Calculated properties

Within HSE, a defect pair of Si-site Zr and an interstitial H atom in alpha-quartz silicon dioxide (P3$_2$21, trigonal) (total magnetic moment 0 μB for q = +1 and 1 μB for q = 0) (remark: one charge is never the lowest (negative U)) is found to have an offset ΔQ of the potential energy curve minima for charge states +1 and 0 of 3.95 amu^½ Å and a largest single-atom relaxation between charge states +1 and 0 of 0.35 Å.
Within r2SCAN+rVV10//rev-vdW-DF2, the reaction Ir(MeCp)(cod)* → Ir(cyclo[CCH2CH2CHCHCH2CH2CH])(MeCp)* + H* on Ir(211) precovered with 5.5 H per nm² (1.82 nm² cell, cod: 1,5-cyclooctadiene) (remark: the same calculation in rev-vdW-DF2 missed its lab check on clean surfaces' barriers; the barrier may be far too high, as the path may not begin at the reactant's lowest pose; it binds differently on the clean surface) is found to have an E$_{TS}$(covered) − E$_{TS}$(clean), both relative to the gas phase of 1.59 eV.
Within HISS, interstitial oxygen near the interface between amorphous SiO$_2$ and the underlying amorphous InGaZnO$_4$ (5.7 Å inside amorphous InGaZnO$_4$ from interface 1, coordinated by 1 In, 1 O and 1 Zn in the +2 charge state and by 2 Ga, 1 In and 1 Zn in the -2 state) (remark: one site in one model; the defect moves or rebonds away from this site; not converged with the cell's size; an unsure charge correction; its depth differs with its charge; the same calculation in HSE06 missed its lab check) is found to have an effective electron correlation energy, U_eff, of the defect in charge state +1 of -0.45 eV.
Within r2SCAN+rVV10 on rescaled r2SCAN geometries, B trapped at a vacancy of Ta in Ta4N5 (I4/m) (B next to 3 N, including the vacancy's formation, B taken from α-rhombohedral B, removed Ta referred to the pure element) (remark: not checked against measurements) is found to have a solution energy without ZPE correction of 2.91 eV.
An In atom (bonded to 6 O; 3.85 Å from the defect) at interstitial H (charge +1; as a hydroxyl; nearest metals Ga at 2.4 Å, In at 2.6 Å, In at 2.7 Å, Zn at 2.8 Å and In at 3.0 Å) in amorphous In-Ga-Zn-O (In:Ga:Zn = 3:1:1) was studied in r²SCAN (remark: not checked against measurements; a learned potential made the glass; without the cell's charged background, about 0.2 eV higher per unit of positive charge; with the core hole its sign may differ), where its initial-state In 1s core-level binding energy shift relative to the In average in the defect-free film equals -0.15 eV and its In 1s BE shift (initial state only, same atom, defective minus pristine) equals 0.08 eV.
Within rev-vdW-DF2, the reaction MoO2I2(g) + 4 CH3OH(g) → Mo(s) + 4 HCHO(g) + 2 H2(g) + I2(g) + 2 H2O(g) (remark: this method missed its lab check, putting depositions too far uphill) is found to have a ΔE$_{elec}$ of reaction of 5.25 eV, a ΔG at 200 °C with each gas at 1 bar of 2.10 eV, a ΔG at 300 °C with each gas at 1 bar of 1.60 eV and a ΔG at 400 °C with each gas at 1 bar of 1.09 eV.
Within LAK on r2SCAN geometries, tin-doped InAlP$_2$ (P-4m2) with [Sn_Al] = 1.4×10²¹ cm⁻³ (12.5% of that sublattice) (ordered-alloy model without spin-orbit coupling, periodic arrangement of neutral dopant atoms, undoped bulk r2SCAN cell dimensions) (remark: not checked against measurements; other states lie between the host-like edges) is found to have a computed doping-induced band gap change between the host-like band edges of -0.025 eV.
A surface Al atom (bonded to 5 O, and to S of the adsorbate; 1.6 Å below the adsorbate-free surface's top heavy atom) beside reacted H2S (split into SH (on Al) and H (on O)) on hydroxylated α-Al2O3(1-102), with 4.1 terminal OH and 4.1 bridging OH per nm² (coverage 0.82 per nm²) was studied in HSE06 ΔSCF on r2SCAN+rVV10 geometries (remark: its lab check passed, but had no case like this; other products may be lower), where its Al 2p3/2 binding energy shift relative to the substrate peak equals 0.23 eV.
An ordered monolayer of the carboxylic acid C7HF5O2 (R-COOH → RCOO* + ½ H2, R = pentafluorophenyl) on bare NiAl(110) (2.89 molecules per nm², 1 per cell) was studied in BEEF-vdW on rev-vdW-DF2 geometries (remark: not checked against measurements), where its monolayer formation energy per molecule from the uncoated substrate and the vapor (negative values favorable) equals -1.69 eV and its bare-surface work function Φ$_0$ equals 4.91 eV.
Within harmonic transition-state theory on r2SCAN+rVV10//rev-vdW-DF2, Pt(C$_2$H$_5$)F$_5$* → PtF$_5$* + C$_2$H$_5$* on Pt(111) (remark: the same calculation in rev-vdW-DF2 missed its lab check on barriers; only an estimate, as no saddle converged) is found to have a log10(k$_f$/s⁻¹) at 200 °C of -6.0, a log10(k$_f$/s⁻¹) at 300 °C of -2.8, a log10(k$_f$/s⁻¹) at 400 °C of -0.5 and a log10 of the reverse rate constant in s⁻¹ at 300 °C, per site at unit coverages of -2.6.
An O atom (neighbours Ga at 1.91 Å (which has 4 O), Ga at 1.95 Å (4 O), In at 2.15 Å (5 O); 1.7 Å from the defect) at an O vacancy (charge +2; the missing O was bonded to 1 In and 2 Ga; nearest metals Ga at 1.8 Å, In at 2.1 Å, Ga at 2.6 Å, Ga at 3.2 Å and In at 3.3 Å) in non-crystalline In-Ga oxide of metal composition In:Ga = 1:2 (broadened by 1 eV, energy scale aligned to the experimental peak of ZnO) was studied in r2SCAN with half a core hole (remark: not checked against measurements; a learned potential made the glass; includes a lasting rearrangement of the glass), where its O K-edge XAS peak cross-section (1st of 3 peaks) equals 1.23 Mb, its σ$_{abs}$ at O K-edge peak 2 of 3 equals 0.99 Mb and its O K-edge absorption cross section at the 3rd of 3 peaks equals 0.54 Mb.
Within HSE06 on r2SCAN geometries, an In atom (bonded to 6 O; 3.97 Å from the defect) at an O vacancy holding one H (charge +1; as H on metal; the missing O was bonded to 2 In and 1 Ga; nearest metals In at 1.8 Å, In at 2.2 Å, Ga at 2.8 Å, In at 3.2 Å and In at 3.6 Å) in amorphous In-Ga-Zn oxide (In:Ga:Zn = 10:1:1) (remark: such values missed their lab check, which had only other elements; a learned potential made the glass) is found to have a ¹¹⁵In quadrupolar coupling constant C_Q of -202 MHz.